TaAsO5 (P4/nmm, tetragonal) was studied in r²SCAN (remark: doubtful: two programs disagree under PBEsol), where its average distance from each atom to its closest neighbor equals 1.719 angstrom and its avg. distance from As to its 4 NNs equals 1.672 angstrom. Y2MoO6 (I-42m) (on the lattice of Lu2MoO6) was studied in HSE, where its average distance from each atom to its closest neighbor equals 1.965 angstrom and its average Y-site bond length (6 nearest neighbors) equals 2.248 angstrom. Al3P2As (P63mc, hexagonal) (keeping the Ga3P2As lattice) was studied in r²SCAN, where its average distance from each atom to its closest neighbor equals 2.381 angstrom and its average Al-site bond length (4 nearest neighbors) equals 2.392 angstrom. ScHf2Cu3 (P4/mmm, tetragonal) (keeping the ScHf2Rh3 lattice) was studied in r²SCAN, where its average distance from each atom to its closest neighbor equals 2.793 angstrom and its average Cu-site bond length (14 nearest neighbors) equals 2.997 angstrom. Within HSE06+D3, N (Cmcm, orthorhombic) (uniaxial [010] strain of +3%, laterally clamped) is found to have an average distance from each atom to its closest neighbor of 1.102 angstrom, a d_min(N–first shell) of 1.102 angstrom and a d_max from N to its first coordination shell of 1.102 angstrom. MgHgZn2S4 (I-42m) (on the lattice of MgHgZn2Se4) was studied in r²SCAN, where its average distance from each atom to its closest neighbor equals 2.504 angstrom and its average S-site bond length (4 nearest neighbors) equals 2.541 angstrom. Within r²SCAN, RbNaIn2Br4 (P2/m, monoclinic) (keeping the KNaIn2Br4 lattice) is found to have an average distance from each atom to its closest neighbor of 3.158 angstrom and an average Rb-site bond length (6 nearest neighbors) of 3.277 angstrom. Within r²SCAN, CaNi2As2 (I4/mmm, tetragonal) (keeping the CaRu2As2 lattice) is found to have an average distance from each atom to its closest neighbor of 2.563 angstrom and an average Ni-site bond length (4 nearest neighbors) of 2.382 angstrom. Al5NP3As (R3m, rhombohedral) (keeping the Ga5NP3As lattice) was studied in r²SCAN, where its average distance from each atom to its closest neighbor equals 2.237 angstrom and its mean first-shell distance at the Al site equals 2.299 angstrom. Within r²SCAN, CaLaIr (I4mm, tetragonal) (keeping the CaLaNi lattice) is found to have an average distance from each atom to its closest neighbor of 2.969 angstrom and an average Ir-site bond length (8 nearest neighbors) of 2.990 angstrom. RbBiS2 (R3m, rhombohedral) (keeping the CsBiS2 lattice) was studied in r²SCAN, where its average distance from each atom to its closest neighbor equals 3.022 angstrom and its average Rb-site bond length (6 nearest neighbors) equals 3.464 angstrom. Within r²SCAN, Ca6Te2S3Se (C2, monoclinic) (keeping the Sr6Te2S3Se lattice) is found to have an average distance from each atom to its closest neighbor of 3.025 angstrom and an average Ca-site bond length (6 nearest neighbors) of 3.160 angstrom. Ag3Cu (P63/mmc, hexagonal) (keeping the Pt3Cu lattice) was studied in r²SCAN, where its average distance from each atom to its closest neighbor equals 2.686 angstrom and its average Ag-site bond length (12 nearest neighbors) equals 2.738 angstrom. Within r²SCAN, RuAgZn2 (P4/mmm, tetragonal) (keeping the RuCuZn2 lattice) is found to have an average distance from each atom to its closest neighbor of 2.574 angstrom and an average Ag-site bond length (12 nearest neighbors) of 2.648 angstrom. Within r²SCAN, La2O2Te (I4/mmm, tetragonal) (uniaxial [110] strain of +2.25%, laterally clamped) is found to have an average distance from each atom to its closest neighbor of 2.637 angstrom, a d_min(Te–first shell) of 3.601 angstrom and a d_max from Te to its first coordination shell of 4.464 angstrom. Within r²SCAN, beta-TaNO (P21/c, monoclinic) (remark: doubtful: two programs disagree under PBEsol) is found to have an average distance from each atom to its closest neighbor of 2.022 angstrom.